Computed values

compound & space group & system & functional & result \\
\hline
Pb2SnS3 & Immm & +3% biaxial strain in the (001) plane & DFT-PBEsol & lowest optical phonon at the zone centre (negative if imaginary) -94.23 cm⁻¹ \\
Cr3Si-type V3As & - & +1.5% biaxial strain in the (110) plane & DFT (LDA) & lowest optical phonon at the zone centre (negative if imaginary) 150.8 cm⁻¹ \\
ordered Ge0.2Si0.8C & I-4m2 & - & DFT-PBE & lowest optical phonon at the zone centre (negative if imaginary) 183.4 cm⁻¹; mean electronic relative permittivity 7.210; long-wavelength refractive index (mean over directions) 2.685 \\
ordered CdSe0.8Te0.2 & Imm2 & - & Stillinger-Weber (force field) & lowest optical phonon at the zone centre (negative if imaginary) 55.56 cm⁻¹ \\
BiScO2Te & I4mm & -1% biaxial strain in the (110) plane & DFT-PBEsol & lowest optical phonon at the zone centre (negative if imaginary) 58.70 cm⁻¹ \\
Bi3GaIn2 & Imm2 & - & PET-MAD-S 1.6 (machine-learned potential) & lowest optical phonon at the zone centre (negative if imaginary) 35.04 cm⁻¹ \\
MoHfCdO6 & P312 & - & PET-MAD-S 1.6 (machine-learned potential) & lowest optical phonon at the zone centre (negative if imaginary) -39.64 cm⁻¹ \\
HfSTe & - & sheet & PET-MAD-S 1.6+D3(BJ) (machine-learned potential) & lowest optical phonon at the zone centre (negative if imaginary) 70.13 cm⁻¹ \\
rhombohedral tetraaluminium tricarbide & R-3m & +3.6% biaxial strain in the (11-20) plane, other dimensions held & DFT-PBE & lowest optical phonon at the zone centre (negative if imaginary) 167.8 cm⁻¹ \\
ZrO2 & P42/nmc & - & PET-OMat-S+D3(BJ) (machine-learned potential) & lowest optical phonon at the zone centre (negative if imaginary) 110.1 cm⁻¹ \\
InLiCl4 & R-3m & - & DFT-PBEsol & lowest optical phonon at the zone centre (negative if imaginary) -89.16 cm⁻¹ \\
Sn2PbBaO6 & Amm2 & +1% biaxial strain in the (001) plane & PET-OMAD-S+D3(BJ) (machine-learned potential) & lowest optical phonon at the zone centre (negative if imaginary) -44.82 cm⁻¹ \\